| compound | symmetry | system | method | remark | O 1s BE shift referenced to the same crystallographic site in the pristine host [eV] | O 1s XPS chemical shift vs. the mean of all oxygen sites in the defect-free crystal [eV] | initial-state contribution to the O 1s core-level shift relative to the same site in the perfect crystal [eV] | final-state term of the O 1s CLS (referenced to the equivalent site in the defect-free bulk) [eV] |
|---|---|---|---|---|---|---|---|---|
| InGaZnO4 | P2/m | Sn on Ga's site next to a vacancy of Zn, Ga and Zn ordered in rows, charge -1, atom: O with 1 Ga at 1.85 Å, 1 Zn at 1.95 Å and 1 Sn at 2.04 Å, 2.0 Å from the defect | r2SCAN ΔSCF | such values missed their lab check | -0.37 | -0.29 | -0.43 | 0.06 |